DFT results

At the r²SCAN+rVV10 level, the N adatom defect in free-standing monolayer h-BN (remark: not checked against measurements) shows a formation energy when neutral (from N2 gas) of 4.59 eV, a formation energy when neutral (B-rich) of 7.28 eV and a formation energy when neutral (N-rich) of 4.59 eV.